According to r2SCAN meta-GGA, LaGdNi2 [Amm2] has a K$_0$ of 65 GPa. At the r2SCAN meta-GGA level, KZr2Ge2Te2 [I4/mmm] shows a K$_0$ of 55 GPa.